DFT results

Q: What does RPBE//rev-vdW-DF2 give for Ni(iPr-dad)2 adsorbed on Ni/Si-terminated NiSi(111) precovered with 3.9 Cl per nm² (1.54 nm² cell, iPr-dad: 1,4-diisopropyl-1,4-diazabutadiene) (remark: the same calculation in rev-vdW-DF2 missed its lab check on clean surfaces; includes a transfer of charge that depends on the cell, and is probably overstated; the search may have missed a lower arrangement of the layer)?
A: The chemisorption or physisorption energy (negative if bound) is 0.26 eV.